DFT results

Formula; Space group; Functional; Result
La₃NbO₄S₃; #33; r²SCAN; "oxygen 2p occupation number per atom 4.7; O 2p-band center vs. VBM (occupied states) -3.18 eV; sulfur 3p occupation number per atom 4.7; S 3p-band center vs. VBM (occupied states) -1.33 eV"
CaYPtCu; #38; r²SCAN; "yttrium 4d occupation number per atom 2.1; normalized first moment of the occupied Y 4d projected density of states about EF -2.42 eV; platinum 5d occupation number per atom 9.2; normalized first moment of the occupied Pt 5d projected density of states about EF -3.46 eV; copper 3d occupation number per atom 9.8; normalized first moment of the occupied Cu 3d projected density of states about EF -3.06 eV"
AgAu₄ZnAl₂; #166; r²SCAN; "aluminum 3p occupation number per atom 2.7; normalized first moment of the occupied Al 3p projected density of states about EF -4.38 eV"
CuPt-ordered GaAlAs2; R3m; r²SCAN; "gallium 4s occupation number per atom 1.1; Ga 4s-band center vs. VBM (occupied states) -6.78 eV; gallium 4p occupation number per atom 1.8; aluminum 3p occupation number per atom 1.7; arsenic 4s occupation number per atom 1.4; As 4s-band center vs. VBM (occupied states) -10.87 eV"
V₂W₄Mo; #1; r²SCAN; "vanadium 3d occupation number per atom 3.9; normalized first moment of the occupied V 3d projected density of states about EF -1.70 eV; tungsten 5d occupation number per atom 5.0; normalized first moment of the occupied W 5d projected density of states about EF -2.68 eV; molybdenum 4d occupation number per atom 5.3; normalized first moment of the occupied Mo 4d projected density of states about EF -2.69 eV"
CoRu4Ga5; P4/mmm; r²SCAN; "cobalt 3d occupation number per atom 8.0; normalized first moment of the occupied Co 3d projected density of states about EF -1.64 eV; ruthenium 4d occupation number per atom 7.5; normalized first moment of the occupied Ru 4d projected density of states about EF -2.10 eV; gallium 4s occupation number per atom 1.0; normalized first moment of the occupied Ga 4s projected density of states about EF -7.54 eV"
Rb₆H₂ICl₃; #12; r²SCAN+rVV10; "chlorine 3p occupation number per atom 5.8; Cl 3p-band center vs. VBM (occupied states) -2.45 eV"
Cu3SnO4; I-42m; r²SCAN+U; "oxygen 2p occupation number per atom 5.1; normalized first moment of the occupied O 2p projected density of states about EF -4.61 eV"
AsI₃; #162; r²SCAN+rVV10; "arsenic 4s occupation number per atom 2.0; As 4s-band center vs. VBM (occupied states) -9.96 eV; arsenic 4p occupation number per atom 2.7; iodine 5p occupation number per atom 5.1; I 5p-band center vs. VBM (occupied states) -1.59 eV"
KRuO₄; #88; r²SCAN; "potassium 3p occupation number per atom 6.0; K 3p-band center vs. VBM (occupied states) -12.55 eV; ruthenium 4d occupation number per atom 5.2; Ru 4d-band center vs. VBM (occupied states) -6.79 eV; oxygen 2p occupation number per atom 4.7; O 2p-band center vs. VBM (occupied states) -4.03 eV"
BaMnF₆; #148; r²SCAN+U; "barium 5p occupation number per atom 6.0; Ba 5p-band center vs. VBM (occupied states) -8.86 eV; manganese 3d occupation number per atom 4.6; Mn 3d-band center vs. VBM (occupied states) -3.23 eV; fluorine 2p occupation number per atom 5.6; F 2p-band center vs. VBM (occupied states) -1.79 eV"
Cs2CoP4O12; P21/c; r²SCAN+U; "oxygen 2p occupation number per atom 5.0; O 2p-band center vs. VBM (occupied states) -3.83 eV"
RhPd4Pt4; I4/mmm; r²SCAN; "rhodium 4d occupation number per atom 8.1; normalized first moment of the occupied Rh 4d projected density of states about EF -2.71 eV; palladium 4d occupation number per atom 9.2; normalized first moment of the occupied Pd 4d projected density of states about EF -2.90 eV; platinum 5d occupation number per atom 8.9; normalized first moment of the occupied Pt 5d projected density of states about EF -3.29 eV"
Cs₂CuCl₄; #62; r²SCAN+U+rVV10; "cesium 5p occupation number per atom 6.0; Cs 5p-band center vs. VBM (occupied states) -6.27 eV; copper 3d occupation number per atom 9.3; Cu 3d-band center vs. VBM (occupied states) -3.35 eV; chlorine 3p occupation number per atom 5.7; Cl 3p-band center vs. VBM (occupied states) -1.40 eV"
Sc₄Ti₂In₃N₃; #15; r²SCAN; "scandium 3d occupation number per atom 1.7; normalized first moment of the occupied Sc 3d projected density of states about EF -2.32 eV; titanium 3d occupation number per atom 2.6; normalized first moment of the occupied Ti 3d projected density of states about EF -2.09 eV; indium 5s occupation number per atom 1.2; normalized first moment of the occupied In 5s projected density of states about EF -5.37 eV"
Sc₆SbSe₃; #11; r²SCAN; "scandium 3d occupation number per atom 2.0; normalized first moment of the occupied Sc 3d projected density of states about EF -1.97 eV; antimony 5s occupation number per atom 1.5; normalized first moment of the occupied Sb 5s projected density of states about EF -10.15 eV; antimony 5p occupation number per atom 3.9; normalized first moment of the occupied Sb 5p projected density of states about EF -3.31 eV"
MnFe(PO₄)₂; #11; r²SCAN+U; "oxygen 2p occupation number per atom 5.0; O 2p-band center vs. VBM (occupied states) -3.39 eV"
FrRb₃Au₄; #166; r²SCAN; "rubidium 4p occupation number per atom 6.0; Rb 4p-band center vs. VBM (occupied states) -11.52 eV; gold 5d occupation number per atom 9.9; Au 5d-band center vs. VBM (occupied states) -2.59 eV"
Hf₄GaSi₃; #25; r²SCAN; "hafnium 5d occupation number per atom 3.2; normalized first moment of the occupied Hf 5d projected density of states about EF -2.40 eV; gallium 4s occupation number per atom 1.0; normalized first moment of the occupied Ga 4s projected density of states about EF -7.43 eV; gallium 4p occupation number per atom 2.4; normalized first moment of the occupied Ga 4p projected density of states about EF -3.41 eV"
RbK₂Mg₃H₉; #166; r²SCAN; "rubidium 4p occupation number per atom 6.0; Rb 4p-band center vs. VBM (occupied states) -10.14 eV; potassium 3p occupation number per atom 6.0; K 3p-band center vs. VBM (occupied states) -13.13 eV; hydrogen 1s occupation number per atom 1.7; H 1s-band center vs. VBM (occupied states) -1.76 eV"
CuInF₆; #12; r²SCAN+rVV10; "fluorine 2p occupation number per atom 5.6; F 2p-band center vs. VBM (occupied states) -1.83 eV"
TlLuMnSe₃; #63; r²SCAN+rVV10; "thallium 6s occupation number per atom 1.9; Tl 6s-band center vs. VBM (occupied states) -4.50 eV; thallium 6p occupation number per atom 0.9; lutetium 5d occupation number per atom 2.0; lutetium 4f occupation number per atom 14; Lu 4f-band center vs. VBM (occupied states) -4.55 eV"
CoNiAs; Pnma; r²SCAN; "cobalt 3d occupation number per atom 8.0; normalized first moment of the occupied Co 3d projected density of states about EF -1.80 eV; nickel 3d occupation number per atom 8.9; normalized first moment of the occupied Ni 3d projected density of states about EF -1.78 eV; arsenic 4s occupation number per atom 1.6; normalized first moment of the occupied As 4s projected density of states about EF -12.72 eV"
Cs₂Se₂S; #36; r²SCAN+rVV10; "cesium 5p occupation number per atom 6.0; Cs 5p-band center vs. VBM (occupied states) -8.38 eV; selenium 4p occupation number per atom 4.7; Se 4p-band center vs. VBM (occupied states) -1.80 eV; sulfur 3p occupation number per atom 4.3; S 3p-band center vs. VBM (occupied states) -3.51 eV"